Calculated properties

α-cristobalite SiO2(101) with 4.9 single silanols per nm², C atom (in C2H6ClO3Si; bonded to 3 H and Si) of the adsorbed product of the step O-SiMe2Cl* + O3 → O-SiMeCl(OOOMe)* (earlier: SiMe2Cl2 binds at O-H and loses Cl as HCl), coverage 0.61 per nm² by r2SCAN ΔSCF on r2SCAN+rVV10 geometries (remark: its lab check passed, but had no case like this; the product may have lower forms) => BE(C 1s) relative to E_vac of the surface prior to adsorption (single-line experimental calibration) 290.10 eV
fluorinated monoclinic HfO2(001), with 7.6 bridging F per nm², Si atom (bonded to 2 N and 2 C) of intact adsorbed SiMe2(NMe2)2, coverage 0.95 per nm² by HSE06 ΔSCF on r2SCAN+rVV10 geometries (remark: not checked against measurements; one of several forms of this termination; the surface is metastable, as it has a lower form) => change in Si 2p3/2 binding energy from that of Si bonded to 2 N and 2 C in bis(dimethylamino)dimethylsilane (BDMADMS) vapour 0.76 eV
2H-MoS2 [P6_3/mmc], complex of C substituting for S and C substituting for S, 2H polytype, at the measured lattice, charge -1, D3h symmetry, atom: the other of the defect's two C, with 1 C and 3 Mo as neighbours by DFT-r2SCAN => single-atom spring constant k_max along the stiffest direction with all other atoms clamped 18.9 eV/Å², second-largest eigenvalue of the single-atom Hessian (all other atoms frozen) 18.6 eV/Å², on-site force constant along the softest direction (all other atoms fixed) 15.0 eV/Å²
In-Ga-Zn oxide (amorphous, 3:1:1 metal atomic ratio), O atom (bonded to 4 In; 3.78 Å from the defect) at an O vacancy with one H 2.9 Å away (charge -1; as H on metal; the missing O was bonded to 2 In, 1 Ga and 1 Zn; the metals nearest to the vacant site are In at 1.4 Å, Ga at 1.7 Å, In at 2.5 Å, Zn at 2.5 Å and In at 3.6 Å) by LAK on r2SCAN geometries (remark: such values missed their lab check; a learned potential made the glass; metals trap two of the electrons, and in HSE06 such forms are almost never as stable as charge +1) => ¹⁷O NMR quadrupolar coupling parameter C_Q 2.05 MHz
Sn interstitial in a-W39Si23N38, initial guess: largest voids, structure relaxed, mean across sites by DFT-r2SCAN (remark: a learned potential made the glass) => q_Bader(Sn) at the lowest-barrier saddle point 0.89 e, volume enclosed by the zero-flux surfaces around Sn at the lowest-barrier hop's saddle point 18.5 Å³, m_Sn at the transition state (TS) of the lowest-barrier hop 0 μB, d_NN(Sn) at the saddle point of the lowest-barrier hop 2.10 Å
elementary step SiCl4* → SiCl3* + Cl* on the Si termination of TaSi2(10-12) at 6.5 nm⁻² I precoverage, A = 1.53 nm² by harmonic transition-state theory on optB88-vdW//rev-vdW-DF2 (remark: the same calculation in rev-vdW-DF2 missed its lab check on clean surfaces' barriers; the surface itself rearranges; an adsorbed state may be short-lived; the barrier may be too high, as the path starts above the reactants' lowest state; the layer rearranges into a higher form than its reference, and a lower one may exist; the search may have missed a lower arrangement of the layer; DFT didn't follow the whole path; may be too fast, as any rise to the separated fragments isn't counted) => log₁₀ of the forward rate constant k_f (s⁻¹) at 200 °C -20.2, log₁₀ of the forward rate constant k_f (s⁻¹) at 300 °C -14.6, log₁₀ of the forward rate constant k_f (s⁻¹) at 400 °C -10.7
TiSi [Pnma], one Ar atom captured by the Ti monovacancy, Ar adjacent to 7 Si and 4 Ti by DFT-r2SCAN => Bader charge on Ar -0.25 e, argon atomic volume V from Bader partitioning 15.6 Å³
Hf [P63/mmc], in shear on (0001) along [1-100], other stresses relaxed by RPBE => Cauchy shear stress τ under 1.4% shear deformation 0.78 GPa, Cauchy shear stress τ under 3.5% shear deformation 1.92 GPa, Cauchy shear stress τ under 7% shear deformation 3.63 GPa, Cauchy shear stress τ under 10.5% shear deformation 4.90 GPa, Cauchy shear stress τ under 12.2% shear deformation 5.30 GPa, Cauchy shear stress τ under 14% shear deformation 5.54 GPa
monoclinic Ga2O3, Mn substituting for Ga, charge -1, spin 5/2, on the Ga site with 6 O at a mean 2.00 Å, about Cs symmetry, nucleus: Ga with 4 O at 1.80 to 1.87 Å, 3.27 Å from the atom with the most spin, mean of 2 alike by DD-PBE0 on HSE06 geometries (remark: the isotropic part lacks core polarization) => isotropic hf interaction constant a of ⁶⁹Ga 5.56 MHz, Ga-69 dipolar hyperfine constant A_dip (A∥ = A_iso + 2A_dip) 0.47 MHz
hexagonal La2O3 [P-3m1], Ti on La's site, net spin 1 μB at charge 0 and 0 μB at charge -1, in a metastable form at charge 0 by DFT-r2SCAN (remark: the spin is unsure; such energies were too low in their lab check) => vertical defect-to-conduction-band transition energy, initial charge -1 1.48 eV
diamond cubic Si [Fd-3m], complex of interstitial Ni and Al at a substitutional site, charge -1, Cs symmetry, atom: the defect's Al, with 4 Si and 1 Ni as neighbours by RPBE at r2SCAN's lattice => Einstein wavenumber ν̃_E in the stiffest direction with the remaining atoms held fixed (supercell of 64 sites, one k-point) 417 cm-1
shorted metal-ferroelectric-metal structure of Pca2_1 Hf0.5Zr0.5O2(001) with O-terminated IrO2(100) as top and bottom electrodes, 8 cation planes thick, ordered alloy, rutile IrO2 strained to fit the film, abrupt single-domain model, polarization counted from cubic fluorite, with 1/2 N added for each outermost cation at its top interface, polarized away from the top interface by r2SCAN+rVV10 (remark: not checked against measurements; an electrode reconstructed) => out-of-plane polarisation at the film centre normalised to the bulk value 72 %